Simulation summary

| Crystal | Symmetry | Functional | Calculated E$_g$^dir (G0W0+SOC) [eV] | Calculated difference between the direct and fundamental band gaps (G0W0+SOC) [eV] |
|---|---|---|---|---|
| niobium trisulfide-I | P$\bar{1}$, no. 2 | G0W0 from r2SCAN (with r2SCAN's spin-orbit coupling added) | 1.37 | 0.26 |
| PbGa$_2$O$_4$ | Ama2, no. 40 | G0W0 from r2SCAN (with r2SCAN's spin-orbit coupling added) | 5.43 | 0.03 |
| Ba$_4$SnS$_5$ | R$\bar{3}$m, no. 166 | G0W0 from r2SCAN (with r2SCAN's spin-orbit coupling added) | 2.79 | 0.43 |
| Cd$_3$ZnSe$_4$ | P$\bar{4}$3m, no. 215 | G0W0 from r2SCAN (with r2SCAN's spin-orbit coupling added) | 1.77 | 0.00 |